compound	space group	system	method	result
B2 IrAl	-	substitutional Fe impurity at the Al site (Fe_Al), 1 out of 16	DFT (PBE)	total spin magnetic moment of the cell 4.032 μB; largest atomic spin magnetic moment 3.061 μB
PbSnSTe	Pmmn, no. 59	(100) surface, 8.7 Å slab	DFT (PBEsol)	computed Eg 0.39 eV